| Compound | Space group | System | Method | Remark | Result |
|---|---|---|---|---|---|
| Mo₂O₃ | No. 167 | temperature: 300 | Boltzmann equation in the hybrid HSE06 | without scattering by spins, k-mesh untested | mean lattice thermal conductivity at 300 K by the Boltzmann equation in HSE06 9.43 W/(m K); lattice thermal conductivity in its worst direction at 300 K by the Boltzmann equation in HSE06 5.33 W/(m K); ratio of the best direction's lattice thermal conductivity to the worst's at 300 K by the Boltzmann equation in HSE06 3.31 |
| HfW₆O₁₄ | No. 143 | - | r2SCAN+U | - | volume 11.1 Å³ per atom |
| BaSr₇Ac₈Ga₈Ti₈O₄₈ | No. 216 | - | PBE0 | - | calculated band gap 5.61 eV |
| UWO₆ | No. 148 | - | r2SCAN+U | - | static dielectric constant 153.3 |
| Li3Lu3Te2O12 | Ia-3d | - | r2SCAN meta-GGA | - | net magnetic moment 0.00 μB per atom |
| WRu3 | P-6m2 | - | r2SCAN meta-GGA | - | volume 14.1 Å³ per atom |
| BaRe₂O₈ | No. 157 | - | r2SCAN meta-GGA | - | static dielectric constant 8.3 |
| PaAuGe | No. 62 | - | r2SCAN meta-GGA | - | density 13.26 g/cm³; cohesive energy 5.01 eV/atom; states at Fermi level 0.882 per eV per atom |
| SrCN2 | Pnnm | - | r2SCAN meta-GGA | - | change of the mean refractive index with pressure 7.60 10⁻³ per GPa; largest stress-optic coefficient 50.57 per TPa; largest acousto-optic figure of merit for longitudinal sound 9.87 10⁻¹⁵ s³/kg; largest Brillouin figure n⁷p²/ρv 391.1 10⁻⁹ m² s/kg |
| ZnSi7P2 | P-4m2 | - | HSE06 hybrid DFT | - | net magnetic moment 0.00 μB per atom |
| Sc₃Zr₃CoIn₂ | No. 189 | - | GGA-PBEsol | - | shear modulus 41 GPa; Young's modulus 106 GPa |
| ScTc₂SiC | No. 63 | - | r2SCAN meta-GGA | - | volume 14.0 Å³ per atom |
| Na2Li2Cu3Ge2C6 | P-3m1 | - | GGA-PBEsol | - | shear modulus 38 GPa; Young's modulus 97 GPa |
| WP | I41md | - | r2SCAN meta-GGA | - | net magnetic moment 0.00 μB per atom |
| γ2-Mn5Al8 | R3m | - | r2SCAN meta-GGA | - | volume 14.3 Å³ per atom |
| Tl2TeO6 | P321 | - | r2SCAN meta-GGA | - | electronic permittivity by r2SCAN 5.97 |